First-principles data

| Formula | Space group | System | Functional | Result |
|---|---|---|---|---|
| aluminium trifluoride (AlF3) | - | PKA on the F sublattice, α-AlF3 structure, struck atom bonded to 2 Al, 176-atom cell, T = 0 K, recoil about 3° off [0001] and 54° off the nearest bond vector, passing 0.8 Å from the F atom 4.1 Å ahead | r2SCAN molecular dynamics | peak kinetic energy of any non-PKA atom (11.9 eV recoil) 1.2 eV; peak kinetic energy of any non-PKA atom (14.3 eV recoil) 1.3 eV; peak kinetic energy of any non-PKA atom (15.7 eV recoil) 1.4 eV; peak kinetic energy of any non-PKA atom (17.2 eV recoil) 1.5 eV |
| tungsten(IV) selenide (WSe2) | - | PKA on the Se sublattice, polytype 2H, knock-on atom with 3 bonds to W, 150-atom box at 0 K, r2SCAN+rVV10 cell parameters, knock-on direction roughly 3° from [10-10] and 65° away from heading toward a bonded neighbor, W atom 3.9 Å ahead lying 1.5 Å off the launch axis | r2SCAN molecular dynamics | peak kinetic energy of any non-PKA atom (24.8 eV recoil) 4.4 eV; peak kinetic energy of any non-PKA atom (29.7 eV recoil) 5.4 eV; peak kinetic energy of any non-PKA atom (35.7 eV recoil) 6.5 eV; peak kinetic energy of any non-PKA atom (42.8 eV recoil) 7.3 eV; peak kinetic energy of any non-PKA atom (46.9 eV recoil) 7.8 eV; peak kinetic energy of any non-PKA atom (51.4 eV recoil) 8.1 eV |
| boron nitride (BN) | F-43m | PKA on the B sublattice, PKA coordinated by 4 N, 184-atom supercell, 0 K, recoil direction [-1 0.15 0.55], 46° from the direction to a bonded neighbor, impact parameter 0.7 Å with the N atom 2.9 Å ahead | r2SCAN molecular dynamics | peak kinetic energy of any non-PKA atom (35.7 eV recoil) 8.8 eV; peak kinetic energy of any non-PKA atom (42.8 eV recoil) 13.8 eV; peak kinetic energy of any non-PKA atom (51.4 eV recoil) 20.2 eV; peak kinetic energy of any non-PKA atom (61.6 eV recoil) 27.8 eV; peak kinetic energy of any non-PKA atom (74 eV recoil) 36.2 eV; peak kinetic energy of any non-PKA atom (88.7 eV recoil) 44.3 eV |
| magnesium monoxide (MgO) | Fm-3m | PKA on the O sublattice, 184-atom cell, T = 0 K, struck atom bound to 6 Mg atoms, initial momentum tilted about 3° from [211] and 33° from the direction of a bonding partner, Mg atom 1.8 Å forward along the recoil axis at a lateral offset of 1.1 Å | r2SCAN molecular dynamics | peak kinetic energy of any non-PKA atom (39.1 eV recoil) 14.2 eV |